DFT results

Within r2SCAN meta-GGA, Cu2YLa3O8 in P4mm (remark: In frozen waves, with the same functional and other k-points, the mode nearest to the one at 565 cm⁻¹ lies at 534, so that frequency is doubtful) is found to have a rate of change of the top mode's frequency with pressure of 3.3 cm-1/GPa, a mode gamma of the highest-energy phonon of 0.84, a lowest mode Grüneisen parameter γi, excluding modes below 50 cm-1 of 0.6 and a K0 of 142 GPa.
Within r2SCAN meta-GGA, PdP2O6 in Pmna (at 300 K) is found to have an a-axis phonon thermal conductivity κph of 11 W/(m·K), a κL,b of 22 W/(m·K) and a lattice thermal conductivity along the c axis of 13 W/(m·K).
Within HSE06+SOC, electron carriers in wurtzite InAs is found to have a maximum PF/τ at room temperature of 0.64 ×10¹⁰ W/(m K² s), a maximum PF/τ at 600 K of 1.8 ×10¹⁰ W/(m K² s) and a maximum PF/τ at 900 K of 3.4 ×10¹⁰ W/(m K² s).
P-type transport in HgAg2GeTe3Se in Cm was studied in r2SCAN+SOC (remark: The undoped crystal's own electrons and holes change the coefficient by 10 μV/K or more up to 10¹⁸ per cm³ at 300 K, up to 10¹⁹ at 600 K and up to 10²⁰ at 900 K, and the second set's often at heavier doping and lower temperature too. Those values, of which some even have their sign reversed, hang on the gap, and on giving electrons and holes the same relaxation time. r2SCAN usually makes a gap too narrow. HSE06 gives these bands a gap of 0.38 eV), where its peak thermoelectric power factor per relaxation time at room temperature for a thermopower magnitude of 100 μV/K or more equals 3.1 ×10¹⁰ W/(m K² s) and its peak thermoelectric power factor per relaxation time at 600 K for a thermopower magnitude of 100 μV/K or more equals 24 ×10¹⁰ W/(m K² s).